Computed values

Q: What does r²SCAN give for vanadium aluminum carbide MAX phase (ε_[0001] = +1%, uniaxial)?
A: The lattice parameter along the a axis is 2.879 Å, the c-axis lattice parameter is 13.25 Å, the density ρ is 4.919 g/cc, the avg. NN distance rNN is 2.193 Å, the shortest bond length from V to its first coordination sphere is 2.010 Å and the longest center-to-vertex distance in the V coordination polyhedron is 2.010 Å.
Measurements on unstrained V2AlC (P63/mmc) find a = 2.916, c = 13.13 Å and a density of 4.81 g/cm³ (polycrystal).

Q: What does PBE give for aluminum nitride (F-43m, #216) (ε_[111] = +0.75%, uniaxial)?
A: The lattice parameter along the a axis is 4.411 Å, the density ρ is 3.173 g/cc, the avg. NN distance rNN is 1.908 Å, the shortest bond length from Al to its first coordination sphere is 1.908 Å, the longest center-to-vertex distance in the Al coordination polyhedron is 1.915 Å and the average transverse strain is -0.105 %.
In the lab, unstrained AlN (point group 6mm, P63mc) shows a density of 3.26 g/cm³. In the lab, unstrained AlN (zincblende, F-43m) shows a = 4.38 Å (metastable polytype).

Q: What does LDA give for YScAl2N4 (P2/m) (-0.5% biaxial strain in the (001) plane)?
A: The lattice parameter along the a axis is 5.259 Å, the b is 3.079 Å, the c-axis lattice parameter is 5.369 Å, the density ρ is 4.943 g/cc, the avg. NN distance rNN is 2.120 Å and the shortest bond length from N to its first coordination sphere is 2.068 Å.

Task: estimate the PBE+D3(BJ) result for zinc chloride (R-3m, #166) (at 0.5 gigapascals).
Answer: lattice parameter along the a axis 3.543 Å, c-axis lattice parameter 17.23 Å, density ρ 3.625 g/cc, avg. NN distance rNN 2.464 Å, shortest bond length from Zn to its first coordination sphere 2.464 Å and longest center-to-vertex distance in the Zn coordination polyhedron 2.464 Å
Experimentally, ZnCl2 (tetragonal) at ambient pressure has a density of 2.91 g/cm³ (298 K).

Q: What does PBEsol give for SnSi7C8 (Cm, #8) (under biaxial strain of +1% in the (001) plane)?
A: The lattice parameter along the a axis is 13.83 Å, the b is 3.168 Å, the c-axis lattice parameter is 10.44 Å, the density ρ is 3.833 g/cc, the avg. NN distance rNN is 1.900 Å and the shortest bond length from Sn to its first coordination sphere is 2.094 Å.

Q: What does PBE give for rock-salt indium nitride?
A: The lattice parameter along the a axis is 4.708 Å, the density ρ is 8.198 g/cc and the avg. NN distance rNN is 2.354 Å.
Experimentally, InN (wurtzite, P63mc) has a density of 6810 kg/m³ (300 K).

Task: estimate the PBEsol result for α-quartz GeO2 (P3221) (at 1.5 GPa).
Answer: lattice parameter along the a axis 4.905 Å, c-axis lattice parameter 5.656 Å, density ρ 4.423 g/cc and volume change -3.857 %
Experimentally, GeO2 (hexagonal, P3121) at ambient pressure has a density of 4.25 g/cm³ (298 K). Experimentally, GeO2 (quartz type, P3121) at ambient pressure has a = 4.972, c = 5.648 Å.

Q: What does PBEsol give for K5AgS3 (P-62m, #189) (under biaxial strain of +3% in the (0001) plane)?
A: The lattice parameter along the a axis is 8.716 Å, the c-axis lattice parameter is 4.650 Å, the density ρ is 2.169 g/cc, the avg. NN distance rNN is 2.890 Å, the shortest bond length from K to its first coordination sphere is 3.124 Å and the longest center-to-vertex distance in the K coordination polyhedron is 3.338 Å.